First-principles data

monoclinic ZrO2 [P21/c], Ta on Zr's site next to interstitial O, charge 0, spin 1/2, about C1 symmetry, nucleus: Zr with 7 O at 2.06 to 2.30 Å, 3.12 Å from the atom with the most spin
functional: r2SCAN on HSE06 geometries
remark: this charge is never the stable one; the isotropic part is numerically unsure by about 3 MHz; the isotropic part lacks core polarization; in a test radical the isotropic part was over 25% off the all-electron value
⁹¹Zr isotropic hyperfine coupling constant: 5.96 MHz